{"formula": "AlN(0001) with 75% NH2 and 25% NH3 on the top-layer Al sites", "case": "C atom (bonded to 2 H, C and Al; one of 3 alike) of intact adsorbed AlEt3, areal coverage of 1.00 per square nanometer", "xc": "r2SCAN on r2SCAN+rVV10 geometries", "remark": "the slab has an unscreened polarization field", "ground-state q_Bader(C) [e]": -0.62, "Bader charge on C in the core-hole state, including the charge of the hole [e]": -1.29, "adsorbate Bader electron gain in the core-hole state (overstates charge transfer)": 0.10, "max–min spread in initial-state C 1s chemical shifts among like atoms [eV]": 0.19}
{"formula": "hydroxyl-covered monoclinic ZrO2(-111) with a bridging OH density of 4.5 × 10¹⁴ cm⁻²", "case": "C atom (bonded to H, O and C, and to O of the surface) of intact adsorbed butanal, areal coverage of 0.75 per square nanometer", "xc": "r2SCAN on r2SCAN+rVV10 geometries", "remark": "a bond of the surface opens", "ground-state q_Bader(C) [e]": 1.05, "Bader charge on C in the core-hole state, including the charge of the hole [e]": -0.04, "adsorbate Bader electron gain in the core-hole state (overstates charge transfer)": 0.57}
{"formula": "clean (0001) surface of ruthenium", "case": "C atom (bonded to 2 H and 2 C; one of 2 alike) of intact adsorbed (benzene)(1,3-cyclohexadiene)ruthenium, areal coverage of 0.99 per square nanometer", "xc": "r2SCAN on r2SCAN+rVV10 geometries", "remark": "partly dissociated, with a bond stretched by over 18%", "ground-state q_Bader(C) [e]": 0.06}
{"formula": "bare Al(111)", "case": "C atom (in C2H5; bonded to 3 H and C) of reacted GaEt3 (split into C4H10Ga (on Al) and C2H5 (on Al)), coverage 0.91 per nm²", "xc": "r2SCAN on r2SCAN+rVV10 geometries", "remark": "other products may be lower", "ground-state q_Bader(C) [e]": -0.01, "Bader charge on C in the core-hole state, including the charge of the hole [e]": -1.12, "adsorbate Bader electron gain in the core-hole state (overstates charge transfer)": 0.52}
{"formula": "bare, unpassivated NiSi(010) (space group No. 62, Pnma setting, b shortest)", "case": "C atom (bonded to H, 2 C and Ru, and to Ni of the surface) of intact adsorbed Ru(EtCp)2, areal coverage of 0.44 per square nanometer", "xc": "r2SCAN on r2SCAN+rVV10 geometries", "remark": "the thin slab distorts; the surface is metastable, as it has a lower form; partly dissociated, with a bond stretched by over 18%", "ground-state q_Bader(C) [e]": -0.23, "Bader charge on C in the core-hole state, including the charge of the hole [e]": -1.18, "adsorbate Bader electron gain in the core-hole state (overstates charge transfer)": 0.74}
{"formula": "clean (111) surface of copper", "case": "C atom (bonded to H, O and 2 C) of intact adsorbed AlMe2(OiPr), areal coverage of 0.67 per square nanometer", "xc": "r2SCAN on r2SCAN+rVV10 geometries", "ground-state q_Bader(C) [e]": 0.56, "Bader charge on C in the core-hole state, including the charge of the hole [e]": -0.56, "adsorbate Bader electron gain in the core-hole state (overstates charge transfer)": 0.41}
{"formula": "excess carbon atom in a-Ta50N32O18", "case": "single cell, most stable site, Ta neighbors at 2.13, 2.17, 2.17, 2.18, 2.38, 2.41 Å", "xc": "r²SCAN", "remark": "a most stable site has a host atom moved to another place, and a lower one may have been missed; a learned potential made the glass", "net Bader charge of the carbon atom [e]": -1.89, "est. partial vol. of C [Å3]": 5.0, "maximum host-atom displacement (N atom) [Å]": 3.90}
{"formula": "clean β-Ga2O3(010) surface", "case": "C atom (bonded to 3 H and Si; one of 3 alike) of intact adsorbed SiMe3Cl, areal coverage of 0.73 per square nanometer", "xc": "r2SCAN on r2SCAN+rVV10 geometries", "remark": "the surface is metastable, as it has a lower form; at best metastable, as a reacted form is lower", "ground-state q_Bader(C) [e]": -0.76, "Bader charge on C in the core-hole state, including the charge of the hole [e]": -1.40, "adsorbate Bader electron gain in the core-hole state (overstates charge transfer)": 0.10, "max–min spread in initial-state C 1s chemical shifts among like atoms [eV]": 0.52}
{"formula": "amorphous SiO2 surface with OH at an areal density of 4.1 nm⁻²", "case": "C atom (in C6H16N2Zr; bonded to 3 H and N; one of 2 alike) of the adsorbed product of the step O-H* + O-Zr(NEtMe)3* → (O)2Zr(NEtMe)2* + HNEtMe (earlier: Zr(NEtMe)4 binds at O-H and loses NEtMe as HNEtMe), areal coverage of 0.69 per square nanometer", "xc": "r2SCAN on r2SCAN+rVV10 geometries", "remark": "one small patch, and a learned potential made the glass; the surface is metastable, as it has a lower form; the product may have lower forms", "ground-state q_Bader(C) [e]": 0.37, "Bader charge on C in the core-hole state, including the charge of the hole [e]": -0.76, "adsorbate Bader electron gain in the core-hole state (overstates charge transfer)": 0.08}
{"formula": "amorphous Al2O3 surface with OH at an areal density of 7.2 nm⁻²", "case": "C atom (bonded to 2 H and 2 C; one of 4 alike) of intact adsorbed HexSH, areal coverage of 0.45 per square nanometer", "xc": "r2SCAN on r2SCAN+rVV10 geometries", "remark": "one small patch, and a learned potential made the glass; the surface is metastable, as it has a lower form", "ground-state q_Bader(C) [e]": 0.01, "Bader charge on C in the core-hole state, including the charge of the hole [e]": -1.09, "adsorbate Bader electron gain in the core-hole state (overstates charge transfer)": 0.07, "max–min spread in initial-state C 1s chemical shifts among like atoms [eV]": 0.59}
{"formula": "excess carbon atom in a-Al60Ti40", "case": "in one cell, at the most stable site, with nearby atoms Al 2.04, Ti 2.06, Ti 2.06, Al 2.08, Ti 2.19, Ti 2.23 Å away", "xc": "r²SCAN", "remark": "a learned potential made the glass", "net Bader charge of the carbon atom [e]": -2.55, "est. partial vol. of C [Å3]": 3.1, "change in total magnetic moment of the supercell when C is added [Bohr magnetons]": -1.35, "maximum host-atom displacement (Al atom) [Å]": 0.23}
{"formula": "hydroxylated m-HfO2(-111) with terminal and bridging OH coverages of 2.3 and 2.3 nm⁻²", "case": "C atom (bonded to H, O and 2 C; one of 4 alike) of intact adsorbed Ti(OiPr)4, areal coverage of 0.57 per square nanometer", "xc": "r2SCAN on r2SCAN+rVV10 geometries", "ground-state q_Bader(C) [e]": 0.53, "Bader charge on C in the core-hole state, including the charge of the hole [e]": -0.53, "adsorbate Bader electron gain in the core-hole state (overstates charge transfer)": 0.14, "max–min spread in initial-state C 1s chemical shifts among like atoms [eV]": 0.35}
{"formula": "clean GaAs(110) slab", "case": "C atom (bonded to 2 F and C, and to As of the surface) of intact adsorbed hexafluorobutadiene, areal coverage of 0.74 per square nanometer", "xc": "r2SCAN on r2SCAN+rVV10 geometries", "ground-state q_Bader(C) [e]": 0.96, "Bader charge on C in the core-hole state, including the charge of the hole [e]": 0.14, "adsorbate Bader electron gain in the core-hole state (overstates charge transfer)": 0.54}
{"formula": "clean (111) surface of palladium", "case": "C atom (in C5O5W; bonded to O and W; one of 2 alike) of reacted W(CO)6 (split into C5O5W (on Pd) and CO (on Pd)), areal coverage of 0.95 per square nanometer", "xc": "r2SCAN on r2SCAN+rVV10 geometries", "remark": "other products may be lower", "ground-state q_Bader(C) [e]": 0.83, "Bader charge on C in the core-hole state, including the charge of the hole [e]": 0.18, "adsorbate Bader electron gain in the core-hole state (overstates charge transfer)": 0.94, "max–min spread in initial-state C 1s chemical shifts among like atoms [eV]": 0.21}
{"formula": "clean (111) surface of rhodium", "case": "C atom (in C2H6Al; bonded to 3 H and Al, and to Rh of the surface) of the adsorbed product of the step AlMe3 → AlMe2* + Me*, areal coverage of 1.01 per square nanometer", "xc": "r2SCAN on r2SCAN+rVV10 geometries", "remark": "the product may have lower forms", "ground-state q_Bader(C) [e]": -0.43, "Bader charge on C in the core-hole state, including the charge of the hole [e]": -1.24, "adsorbate Bader electron gain in the core-hole state (overstates charge transfer)": 0.68}
{"formula": "HfB2", "sg": "P6/mmm", "case": "C migration by the interstitial mechanism, at the highest saddle for diffusion within the (001) plane, C next to 2 B, host B displaced off the lattice sites", "xc": "r²SCAN", "C Bader charge [e]": -2.33, "Bader atomic volume of carbon [Å3]": 10.4}